{"compound": "gaseous WF5(SH)", "system": "name: pentafluoro(sulfanyl)tungsten", "method": "G0W0@ωB97X-D3(BJ)//ωB97X-D3(BJ)", "remark": "not checked against measurements", "negative of the energy of occupied level 1 relative to vacuum, counted from the highest, degenerate levels grouped [eV]": 11.1, "negative of the energy of occupied level 2 relative to vacuum, counted from the highest, degenerate levels grouped [eV]": 12.3, "negative of the energy of occupied level 3 relative to vacuum, counted from the highest, degenerate levels grouped [eV]": 14.6, "negative of the energy of occupied level 4 relative to vacuum, counted from the highest, degenerate levels grouped [eV]": 14.9, "negative of the energy of occupied level 5 relative to vacuum, counted from the highest, degenerate levels grouped [eV]": 15.2, "negative of the energy of occupied level 6 relative to vacuum, counted from the highest, degenerate levels grouped [eV]": 15.4}
{"compound": "gaseous HfF3", "system": "name: hafnium trifluoride", "method": "G0W0@ωB97X-D3(BJ)//ωB97X-D3(BJ)", "remark": "not checked against measurements", "negative of the energy of occupied level 1 relative to vacuum, counted from the highest, degenerate levels grouped [eV]": 8.2, "negative of the energy of occupied level 2 relative to vacuum, counted from the highest, degenerate levels grouped [eV]": 15.1, "negative of the energy of occupied level 3 relative to vacuum, counted from the highest, degenerate levels grouped [eV]": 15.5, "negative of the energy of occupied level 4 relative to vacuum, counted from the highest, degenerate levels grouped [eV]": 16.3, "negative of the energy of occupied level 5 relative to vacuum, counted from the highest, degenerate levels grouped [eV]": 35.5, "negative of the energy of occupied level 6 relative to vacuum, counted from the highest, degenerate levels grouped [eV]": 36.3}
{"compound": "gaseous Rh(acac)2", "system": "name: bis(acetylacetonato)rhodium", "method": "G0W0@ωB97X-D3(BJ)//ωB97X-D3(BJ)", "remark": "not checked against measurements", "negative of the energy of occupied level 1 relative to vacuum, counted from the highest, degenerate levels grouped [eV]": 7.8, "negative of the energy of occupied level 2 relative to vacuum, counted from the highest, degenerate levels grouped [eV]": 8.2, "negative of the energy of occupied level 3 relative to vacuum, counted from the highest, degenerate levels grouped [eV]": 8.7, "negative of the energy of occupied level 4 relative to vacuum, counted from the highest, degenerate levels grouped [eV]": 8.7, "negative of the energy of occupied level 5 relative to vacuum, counted from the highest, degenerate levels grouped [eV]": 9.3, "negative of the energy of occupied level 6 relative to vacuum, counted from the highest, degenerate levels grouped [eV]": 9.4}
{"compound": "gaseous AlMe2(GeH3)", "system": "name: (germyl)dimethylaluminium", "method": "G0W0@ωB97X-D3(BJ)//ωB97X-D3(BJ)", "negative of the energy of occupied level 1 relative to vacuum, counted from the highest, degenerate levels grouped [eV]": 9.4}
{"compound": "gaseous [CuF]2", "system": "name: copper monofluoride dimer", "method": "G0W0@ωB97X-D3(BJ)//ωB97X-D3(BJ)", "remark": "not checked against measurements", "negative of the energy of occupied level 1 relative to vacuum, counted from the highest, degenerate levels grouped [eV]": 9.1, "negative of the energy of occupied level 2 relative to vacuum, counted from the highest, degenerate levels grouped [eV]": 9.8, "negative of the energy of occupied level 3 relative to vacuum, counted from the highest, degenerate levels grouped [eV]": 10.5, "negative of the energy of occupied level 4 relative to vacuum, counted from the highest, degenerate levels grouped [eV]": 11.5, "negative of the energy of occupied level 5 relative to vacuum, counted from the highest, degenerate levels grouped [eV]": 11.9, "negative of the energy of occupied level 6 relative to vacuum, counted from the highest, degenerate levels grouped [eV]": 12.2}
{"compound": "gaseous SeEtCl", "system": "name: chloro(ethyl)selenium", "method": "G0W0@ωB97X-D3(BJ)//ωB97X-D3(BJ)", "negative of the energy of occupied level 1 relative to vacuum, counted from the highest, degenerate levels grouped [eV]": 8.8, "negative of the energy of occupied level 2 relative to vacuum, counted from the highest, degenerate levels grouped [eV]": 11.0, "negative of the energy of occupied level 3 relative to vacuum, counted from the highest, degenerate levels grouped [eV]": 12.3, "negative of the energy of occupied level 4 relative to vacuum, counted from the highest, degenerate levels grouped [eV]": 12.6, "negative of the energy of occupied level 5 relative to vacuum, counted from the highest, degenerate levels grouped [eV]": 13.1, "negative of the energy of occupied level 6 relative to vacuum, counted from the highest, degenerate levels grouped [eV]": 13.6}
{"compound": "gaseous GeCl3", "system": "name: trichlorogermyl radical", "method": "G0W0@ωB97X-D3(BJ)//ωB97X-D3(BJ)", "remark": "not checked against measurements", "negative of the energy of occupied level 1 relative to vacuum, counted from the highest, degenerate levels grouped [eV]": 9.9, "negative of the energy of occupied level 2 relative to vacuum, counted from the highest, degenerate levels grouped [eV]": 12.1, "negative of the energy of occupied level 3 relative to vacuum, counted from the highest, degenerate levels grouped [eV]": 12.3, "negative of the energy of occupied level 4 relative to vacuum, counted from the highest, degenerate levels grouped [eV]": 12.5, "negative of the energy of occupied level 5 relative to vacuum, counted from the highest, degenerate levels grouped [eV]": 12.8, "negative of the energy of occupied level 6 relative to vacuum, counted from the highest, degenerate levels grouped [eV]": 13.2}
{"compound": "gaseous TaF4(OSiMe3)", "system": "name: tetrafluoro(trimethylsiloxo)tantalum", "method": "G0W0@ωB97X-D3(BJ)//ωB97X-D3(BJ)", "remark": "not checked against measurements", "negative of the energy of occupied level 1 relative to vacuum, counted from the highest, degenerate levels grouped [eV]": 11.5, "negative of the energy of occupied level 2 relative to vacuum, counted from the highest, degenerate levels grouped [eV]": 13.6, "negative of the energy of occupied level 3 relative to vacuum, counted from the highest, degenerate levels grouped [eV]": 13.7, "negative of the energy of occupied level 4 relative to vacuum, counted from the highest, degenerate levels grouped [eV]": 14.1, "negative of the energy of occupied level 5 relative to vacuum, counted from the highest, degenerate levels grouped [eV]": 14.2, "negative of the energy of occupied level 6 relative to vacuum, counted from the highest, degenerate levels grouped [eV]": 14.4}
{"compound": "gaseous Al(allyl)3", "system": "name: tris(allyl)aluminium", "method": "G0W0@ωB97X-D3(BJ)//ωB97X-D3(BJ)", "negative of the energy of occupied level 1 relative to vacuum, counted from the highest, degenerate levels grouped [eV]": 8.5}
{"compound": "gaseous SnF4(NHMe2)", "system": "name: (dimethylamine)tetrafluorotin", "method": "G0W0@ωB97X-D3(BJ)//ωB97X-D3(BJ)", "negative of the energy of occupied level 1 relative to vacuum, counted from the highest, degenerate levels grouped [eV]": 12.5}
{"compound": "gaseous SnH2(C2H4)", "system": "name: (ethylene)dihydridotin", "method": "G0W0@ωB97X-D3(BJ)//ωB97X-D3(BJ)", "negative of the energy of occupied level 1 relative to vacuum, counted from the highest, degenerate levels grouped [eV]": 8.1}
{"compound": "gaseous ClO2F", "system": "name: fluorodioxochlorine", "method": "G0W0@ωB97X-D3(BJ)//ωB97X-D3(BJ)", "negative of the energy of occupied level 1 relative to vacuum, counted from the highest, degenerate levels grouped [eV]": 12.9, "negative of the energy of occupied level 2 relative to vacuum, counted from the highest, degenerate levels grouped [eV]": 13.6, "negative of the energy of occupied level 3 relative to vacuum, counted from the highest, degenerate levels grouped [eV]": 14.1, "negative of the energy of occupied level 4 relative to vacuum, counted from the highest, degenerate levels grouped [eV]": 15.1, "negative of the energy of occupied level 5 relative to vacuum, counted from the highest, degenerate levels grouped [eV]": 16.0, "negative of the energy of occupied level 6 relative to vacuum, counted from the highest, degenerate levels grouped [eV]": 16.4}
{"compound": "gaseous AlCl(OSiH3)", "system": "name: chloro(siloxo)aluminium", "method": "G0W0@ωB97X-D3(BJ)//ωB97X-D3(BJ)", "remark": "not checked against measurements", "negative of the energy of occupied level 1 relative to vacuum, counted from the highest, degenerate levels grouped [eV]": 8.9, "negative of the energy of occupied level 2 relative to vacuum, counted from the highest, degenerate levels grouped [eV]": 11.7, "negative of the energy of occupied level 3 relative to vacuum, counted from the highest, degenerate levels grouped [eV]": 12.3, "negative of the energy of occupied level 4 relative to vacuum, counted from the highest, degenerate levels grouped [eV]": 13.6, "negative of the energy of occupied level 5 relative to vacuum, counted from the highest, degenerate levels grouped [eV]": 13.9, "negative of the energy of occupied level 6 relative to vacuum, counted from the highest, degenerate levels grouped [eV]": 14.0}
{"compound": "gaseous InCl2(OH2)", "system": "name: aquadichloroindium", "method": "G0W0@ωB97X-D3(BJ)//ωB97X-D3(BJ)", "remark": "not checked against measurements", "negative of the energy of occupied level 1 relative to vacuum, counted from the highest, degenerate levels grouped [eV]": 8.7, "negative of the energy of occupied level 2 relative to vacuum, counted from the highest, degenerate levels grouped [eV]": 11.2, "negative of the energy of occupied level 3 relative to vacuum, counted from the highest, degenerate levels grouped [eV]": 11.4, "negative of the energy of occupied level 4 relative to vacuum, counted from the highest, degenerate levels grouped [eV]": 11.7, "negative of the energy of occupied level 5 relative to vacuum, counted from the highest, degenerate levels grouped [eV]": 11.8, "negative of the energy of occupied level 6 relative to vacuum, counted from the highest, degenerate levels grouped [eV]": 12.4}
{"compound": "gaseous Ru(dmbd)", "system": "name: (2,3-dimethylbutadiene)ruthenium", "method": "G0W0@ωB97X-D3(BJ)//ωB97X-D3(BJ)", "remark": "not checked against measurements", "negative of the energy of occupied level 1 relative to vacuum, counted from the highest, degenerate levels grouped [eV]": 6.2, "negative of the energy of occupied level 2 relative to vacuum, counted from the highest, degenerate levels grouped [eV]": 7.0, "negative of the energy of occupied level 3 relative to vacuum, counted from the highest, degenerate levels grouped [eV]": 8.3, "negative of the energy of occupied level 4 relative to vacuum, counted from the highest, degenerate levels grouped [eV]": 9.1, "negative of the energy of occupied level 5 relative to vacuum, counted from the highest, degenerate levels grouped [eV]": 10.1, "negative of the energy of occupied level 6 relative to vacuum, counted from the highest, degenerate levels grouped [eV]": 12.0}
{"compound": "gaseous Sc(SiMe3)Cl2", "system": "name: dichloro(trimethylsilyl)scandium", "method": "G0W0@ωB97X-D3(BJ)//ωB97X-D3(BJ)", "remark": "not checked against measurements", "negative of the energy of occupied level 1 relative to vacuum, counted from the highest, degenerate levels grouped [eV]": 8.3, "negative of the energy of occupied level 2 relative to vacuum, counted from the highest, degenerate levels grouped [eV]": 10.8, "negative of the energy of occupied level 3 relative to vacuum, counted from the highest, degenerate levels grouped [eV]": 11.8, "negative of the energy of occupied level 4 relative to vacuum, counted from the highest, degenerate levels grouped [eV]": 12.0, "negative of the energy of occupied level 5 relative to vacuum, counted from the highest, degenerate levels grouped [eV]": 12.3, "negative of the energy of occupied level 6 relative to vacuum, counted from the highest, degenerate levels grouped [eV]": 13.0}
{"compound": "gaseous AsH2Ph", "system": "name: phenylarsine", "method": "G0W0@ωB97X-D3(BJ)//ωB97X-D3(BJ)", "negative of the energy of occupied level 1 relative to vacuum, counted from the highest, degenerate levels grouped [eV]": 9.3, "negative of the energy of occupied level 2 relative to vacuum, counted from the highest, degenerate levels grouped [eV]": 9.7, "negative of the energy of occupied level 3 relative to vacuum, counted from the highest, degenerate levels grouped [eV]": 11.5, "negative of the energy of occupied level 4 relative to vacuum, counted from the highest, degenerate levels grouped [eV]": 12.4, "negative of the energy of occupied level 5 relative to vacuum, counted from the highest, degenerate levels grouped [eV]": 12.4, "negative of the energy of occupied level 6 relative to vacuum, counted from the highest, degenerate levels grouped [eV]": 13.1}
{"compound": "gaseous Ru(PF3)4", "system": "name: tetrakis(trifluorophosphine)ruthenium", "method": "G0W0@ωB97X-D3(BJ)//ωB97X-D3(BJ)", "remark": "not checked against measurements", "negative of the energy of occupied level 1 relative to vacuum, counted from the highest, degenerate levels grouped [eV]": 8.4, "negative of the energy of occupied level 2 relative to vacuum, counted from the highest, degenerate levels grouped [eV]": 9.2, "negative of the energy of occupied level 3 relative to vacuum, counted from the highest, degenerate levels grouped [eV]": 10.0, "negative of the energy of occupied level 4 relative to vacuum, counted from the highest, degenerate levels grouped [eV]": 10.9, "negative of the energy of occupied level 5 relative to vacuum, counted from the highest, degenerate levels grouped [eV]": 12.6, "negative of the energy of occupied level 6 relative to vacuum, counted from the highest, degenerate levels grouped [eV]": 13.1}
{"compound": "gaseous GeCl(NMe2)", "system": "name: chloro(dimethylamido)germanium", "method": "G0W0@ωB97X-D3(BJ)//ωB97X-D3(BJ)", "negative of the energy of occupied level 1 relative to vacuum, counted from the highest, degenerate levels grouped [eV]": 9.3, "negative of the energy of occupied level 2 relative to vacuum, counted from the highest, degenerate levels grouped [eV]": 9.7, "negative of the energy of occupied level 3 relative to vacuum, counted from the highest, degenerate levels grouped [eV]": 11.4, "negative of the energy of occupied level 4 relative to vacuum, counted from the highest, degenerate levels grouped [eV]": 12.4, "negative of the energy of occupied level 5 relative to vacuum, counted from the highest, degenerate levels grouped [eV]": 13.6, "negative of the energy of occupied level 6 relative to vacuum, counted from the highest, degenerate levels grouped [eV]": 14.3}
{"compound": "gaseous AlH2Ph", "system": "name: dihydrido(phenyl)aluminium", "method": "G0W0@ωB97X-D3(BJ)//ωB97X-D3(BJ)", "negative of the energy of occupied level 1 relative to vacuum, counted from the highest, degenerate levels grouped [eV]": 9.3}
{"compound": "gaseous SiF4(NHMe2)", "system": "name: (dimethylamine)tetrafluorosilicon", "method": "G0W0@ωB97X-D3(BJ)//ωB97X-D3(BJ)", "negative of the energy of occupied level 1 relative to vacuum, counted from the highest, degenerate levels grouped [eV]": 12.1, "negative of the energy of occupied level 2 relative to vacuum, counted from the highest, degenerate levels grouped [eV]": 14.1, "negative of the energy of occupied level 3 relative to vacuum, counted from the highest, degenerate levels grouped [eV]": 14.4, "negative of the energy of occupied level 4 relative to vacuum, counted from the highest, degenerate levels grouped [eV]": 14.8, "negative of the energy of occupied level 5 relative to vacuum, counted from the highest, degenerate levels grouped [eV]": 15.1, "negative of the energy of occupied level 6 relative to vacuum, counted from the highest, degenerate levels grouped [eV]": 15.2}